First-principles data

Crystal & Symmetry & System & Theory & Remark & Result \\
\hline
Ta$_{3}$Hf$_{2}$Si$_{4}$ & P2$_{1}$/c & neutral silicon vacancy ($\mathrm{V_{Si}}$) (next to 3 Hf, 1 Si and 5 Ta), 36-atom cell & GAM & - & density of states within about 0.4 eV of the Fermi level 0.306 states/eV per atom \\
Cr$_{2}$NbSe$_{6}$ & - & neutral selenium vacancy ($\mathrm{V_{Se}}$) (next to 1 Cr and 2 Nb) in a sheet, 27-atom cell & DFT (r2SCAN) & - & density of states within about 0.4 eV of the Fermi level 0.346 states/eV per atom; spin polarisation near the Fermi level 28.40 %; net spin moment of the cell 14.88 μB; largest spin moment on one atom 2.642 μB \\
Al$_{6}$NiCo$_{5}$ & P2/m & indium on the aluminum site ($\mathrm{In_{Al}}$) (site 3 of 3), 1 in 18 & DFT (PBEsol) & - & density of states within about 0.4 eV of the Fermi level 0.558 states/eV per atom \\
Al$_{4}$RuNbTi$_{2}$ & Pmmm & tungsten on the niobium site ($\mathrm{W_{Nb}}$), 1 in 4 & DFT (r2SCAN) & - & density of states within about 0.4 eV of the Fermi level 0.604 states/eV per atom \\
ordered Sn$_{0.3}$Si$_{0.7}$ & Imm2 & bismuth on the silicon site ($\mathrm{Bi_{Si}}$) (site 1 of 7), 1 in 21 & DFT-LDA & - & density of states within about 0.4 eV of the Fermi level 0.171 states/eV per atom \\
La2Pd3IrSn4 & C222 & Ni substituting for Pd (4-fold site), 1 in 9 & GAM & - & density of states within about 0.4 eV of the Fermi level 0.719 states/eV per atom \\
FeMnAs & F$\bar{4}$3m & molybdenum on the manganese site ($\mathrm{Mo_{Mn}}$), 1 in 8 & optB86b-vdW & doubtful & density of states within about 0.4 eV of the Fermi level 0.638 states/eV per atom; spin polarisation near the Fermi level 90.58 %; net spin moment of the cell 15 μB; largest spin moment on one atom 2.770 μB \\
SnPdTi$_{6}$ & Pm$\bar{3}$ & zirconium on the titanium site ($\mathrm{Zr_{Ti}}$), 1 in 24 & DFT (PBEsol) & - & density of states within about 0.4 eV of the Fermi level 1.202 states/eV per atom \\
Cu$_{3}$Pt & Pm$\bar{3}$m & - & hybrid DFT (HSE06) & - & density of states within about 0.4 eV of the Fermi level 0.272 states/eV per atom \\
TaHf$_{2}$Mg$_{3}$N$_{6}$ & C2/m & - & DFT (PBEsol) & - & density of states within about 0.4 eV of the Fermi level 0.162 states/eV per atom \\
SnYLa$_{2}$ & P4/mmm & neutral antisite yttrium on the tin sublattice ($\mathrm{Y_{Sn}}$), 32-atom cell & hybrid DFT (HSE06) & - & density of states within about 0.4 eV of the Fermi level 0.969 states/eV per atom \\
Ni3CuAl4 & Im-3m & neutral Cu-on-Al antisite, 32-atom cell & DFT (PBEsol) & - & density of states within about 0.4 eV of the Fermi level 0.373 states/eV per atom \\
YCo2Ga2 & I4/mmm & - & hybrid DFT (HSE06) & - & density of states within about 0.4 eV of the Fermi level 0.354 states/eV per atom \\
Cu$_{11}$LiPt$_{4}$ & Pmmm & middle pair & r2SCAN+D3(BJ)-ATM & - & density of states within about 0.4 eV of the Fermi level 0.416 states/eV per atom; interaction energy of the pair (negative for attraction) 0.086 eV \\
NiPt$_{14}$V & P4/mmm & - & DFT (r2SCAN) & doubtful & density of states within about 0.4 eV of the Fermi level 1.162 states/eV per atom \\
Pd$_{4}$Pt$_{2}$Y$_{2}$B & I4/mmm & titanium on the yttrium site ($\mathrm{Ti_{Y}}$), 12.5% Ti & DFT (PBEsol) & - & density of states within about 0.4 eV of the Fermi level 0.501 states/eV per atom \\